Simulation summary

When the Ga(Sn)–F(O) center in rutile stannic oxide (minimum-energy configuration at every charge state) is calculated with HSEsol (remark: not checked against measurements), the transition level above valence band (+1/0) is 0.29 eV, the pressure coefficient of the transition level's height above the valence band (+1/0) is -7 meV/GPa and the pressure coefficient of the transition level's depth below the conduction band (+1/0) is 60 meV/GPa. We ran G0W0 from r²SCAN + r²SCAN relaxation energies on the point defect Pt(Si) in zircon (ZrSiO₄) (remark: spin-orbit coupling matters here, and is left out; less sure for a partly filled d or f shell; an unsure finite-size correction; a charge may not be stable; the host's gap may be too narrow; not converged with the cell's size; not checked against measurements) and found that its transition level above valence band (-3/-4) is 5.20 eV. We ran HISS on the Siᵢ–Bi(Si) center in silicon (total magnetic moment 0 μB for q = +1 and 1 μB for q = 0, metastable configuration at q = 0) (remark: this method missed its lab check) and found that its transition level above valence band (+1/0) is 1.19 eV and its transition level below conduction band (+1/0) is 0.23 eV. We ran r²SCAN with HSE06 band edges on interstitial Fe in zinc-blende CdS (space group F-43m) (remark: a lower state may be missing; less sure for a partly filled d or f shell; an unsure finite-size correction) and found that its transition level above valence band (+3/+2) is 0.34 eV and its transition level below conduction band (+3/+2) is 1.77 eV. We ran dielectric-dependent range-separated hybrid r²SCAN on Pt interstitial inside the layer of free-standing monolayer 2H-MoTe₂ (remark: the defect holds the carrier little better than the perfect sheet does; such values missed their lab check) and found that its transition level above valence band (-1/-2) is 1.98 eV, its transition level below conduction band (-1/-2) is -0.07 eV and its transition level relative to the vacuum level (-1/-2) is -3.42 eV. We ran HISS on the Fᵢ–Si(C) center in 4H-silicon carbide (cubic-like C lattice site (k), N↑ − N↓ = 1 at charge +2 and 0 at charge +1 (moments in μB), local-minimum but not lowest-energy structure at charge +1) (remark: one charge is never the lowest (negative U); this method missed its lab check) and found that its transition level above valence band (+2/+1) is 0.49 eV and its transition level below conduction band (+2/+1) is 3.20 eV. We ran DD-RSH-CAM on Br on N's site in GaAl7N8 (space group Cm) (an ordered alloy, on the 4b site with 3 Al + 1 Ga neighbours at a mean 1.90 Å) and found that its transition level above valence band (+2/+1) is 4.88 eV, its transition level below conduction band (+2/+1) is 1.11 eV, its transition level above valence band (+1/0) is 5.23 eV and its transition level below conduction band (+1/0) is 0.76 eV. We ran DFT (r2SCAN) on P on In's site in zinc-blende InP (space group F-43m) (net spin 1 μB at charge +1 and 0 μB at charge 0, in a metastable form at charge 0) (remark: this method missed its lab check) and found that its transition level above valence band (+1/0) is 0.88 eV and its transition level below conduction band (+1/0) is 0.15 eV. When interstitial Zn in zinc-blende CdTe (space group F-43m) is calculated with G0W0 from r²SCAN + r²SCAN+rVV10 relaxation energies (remark: a lower state may be missing; spin-orbit coupling matters here, and is left out; not converged with the cell's size; not checked against measurements), the transition level above valence band (+2/0) is 1.37 eV. We ran PBEsol on r²SCAN geometries on zirconium interstitial in hydrogenated silicon nitride glass (SiN:H), 20 at.% hydrogen (lowest-energy site per supercell, averaged over supercells) (remark: not checked against measurements; the glass is a bond-switching model; the guest binds to a flaw of the glass in some cells) and found that its transition level above valence band (+2/0) is 1.42 eV. We ran hybrid DFT (HSE06) on interstitial W in cristobalite-like GeSe2 (space group I-42d) (remark: a lower state may be missing; spin-orbit coupling matters here, and is left out; less sure for a partly filled d or f shell; a charge may not be stable; the host's gap may be too narrow; this method missed its lab check) and found that its transition level above valence band (0/-1) is 1.76 eV, its transition level below conduction band (0/-1) is 0.69 eV, its transition level above valence band (-1/-2) is 1.76 eV, its transition level below conduction band (-1/-2) is 0.69 eV, its transition level above valence band (-2/-3) is 1.93 eV and its transition level below conduction band (-2/-3) is 0.51 eV. When the Va(C)–Va(C) center in diamond (carbon) (total magnetic moment 1 μB for q = +1 and 2 μB for q = 0) is calculated with hybrid DFT (HSE06) (remark: the spin is unsure), the transition level above valence band (+1/0) is 0.99 eV and the transition level below conduction band (+1/0) is 4.30 eV. We ran DFT (r2SCAN) on the Ti(Hf)–Si(Hf) center in hafnia (space group #29) (minimum-energy configuration at every charge state) (remark: not checked against measurements) and found that its transition level above valence band (0/-1) is 3.41 eV, its pressure coefficient of the transition level's height above the valence band (0/-1) is 3 meV/GPa and its pressure coefficient of the transition level's depth below the conduction band (0/-1) is 8 meV/GPa. When the point defect Ptᵢ in Al₇InN₈ (space group #8) (ordered alloy) is calculated with r²SCAN with HSE06 band edges (remark: a lower state may be missing; spin-orbit coupling matters here, and is left out; less sure for a partly filled d or f shell; an unsure finite-size correction; the host's gap may be too narrow), the transition level above valence band (+4/+2) is 0.58 eV, the transition level below conduction band (+4/+2) is 3.95 eV, the transition level above valence band (+2/+1) is 1.03 eV and the transition level below conduction band (+2/+1) is 3.50 eV. When the point defect Ir(Ti) in rhombohedral BTO (space group #160) is calculated with r²SCAN with HSE06 band edges (remark: spin-orbit coupling matters here, and is left out; less sure for a partly filled d or f shell; a charge may not be stable; the host's gap is unsure), the transition level above valence band (+4/+3) is 0.47 eV, the transition level below conduction band (+4/+3) is 3.49 eV, the transition level above valence band (+2/+1) is 1.75 eV, the transition level below conduction band (+2/+1) is 2.21 eV, the transition level above valence band (+1/0) is 1.93 eV and the transition level below conduction band (+1/0) is 2.03 eV. We ran G0W0 from r²SCAN + r²SCAN+rVV10 relaxation energies on the point defect Taᵢ in rhombohedral bismuth(III) telluride (remark: a lower state may be missing; spin-orbit coupling matters here, and is left out; less sure for a partly filled d or f shell; a charge may not be stable; an unsure finite-size correction; not converged with the cell's size; not checked against measurements) and found that its transition level above valence band (+5/+4) is 0.24 eV. We ran HSE06 on r²SCAN geometries on an interstitial magnesium impurity in amorphous hydrogenated carbon (a-C:H, 36% H) (lowest-energy site per supercell, averaged over supercells) (remark: not checked against measurements; the glass is a bond-switching model; charge or spin leaves the guest in some cells) and found that its transition level above valence band (+2/+1) is 0.01 eV and its transition level above valence band (+1/0) is 1.08 eV. We ran rev-vdW-DF2 on tantalum atom replacing hafnium in a free-standing 1T-HfS₂ monolayer (remark: depends on the cell's size; such values missed their lab check) and found that its transition level above valence band (0/-1) is 1.29 eV, its transition level below conduction band (0/-1) is -0.07 eV and its transition level relative to the vacuum level (0/-1) is -5.23 eV. When the Mg(Al)–Mg(Al) center in theta-aluminum oxide (minimum-energy configuration at every charge state) is calculated with HSEsol (remark: the pair may not be bound; not checked against measurements), the transition level above valence band (0/-1) is 0.64 eV, the pressure coefficient of the transition level's height above the valence band (0/-1) is -3 meV/GPa and the pressure coefficient of the transition level's depth below the conduction band (0/-1) is 48 meV/GPa. We ran hybrid DFT (HSE06) on the point defect Rh(Zr) in zirconium dioxide (space group #29) (remark: less sure for a partly filled d or f shell; an unsure finite-size correction; the host's gap may be too narrow) and found that its transition level above valence band (-3/-5) is 4.76 eV and its transition level below conduction band (-3/-5) is 0.77 eV. When a W-site Nb next to a S-site F in an unsupported 2H-WS₂ monolayer is calculated with hybrid DFT (HSE06) (remark: such values missed their lab check), the transition level above valence band (0/-1) is 2.16 eV, the transition level below conduction band (0/-1) is 0.20 eV and the transition level relative to the vacuum level (0/-1) is -3.95 eV. We ran hybrid DFT (HSE06) on Si on Ga's site next to a vacancy of Ga in zinc-blende GaP (space group F-43m) (in its lowest form at each charge) (remark: not checked against measurements) and found that its transition level above valence band (-1/-2) is 0.87 eV, its pressure coefficient of the transition level's height above the valence band (-1/-2) is -12 meV/GPa and its pressure coefficient of the transition level's depth below the conduction band (-1/-2) is -8 meV/GPa. We ran PBEsol on r²SCAN geometries on amorphous ZrO₂ with one added Ni atom (lowest-energy site per supercell, averaged over supercells) (remark: not checked against measurements; a learned potential made the glass) and found that its transition level above valence band (+3/+2) is 0.76 eV, its transition level above valence band (+2/+1) is 1.82 eV and its transition level above valence band (+1/0) is 2.31 eV. We ran DD-RSH-CAM on the point defect Pᵢ in Ge₄Se₃S (space group #2) (ordered alloy) (remark: a lower state may be missing; may be too deep; a charge may not be stable; a less sure level; this method missed its lab check) and found that its transition level above valence band (+1/0) is 0.19 eV and its transition level below conduction band (+1/0) is 1.22 eV.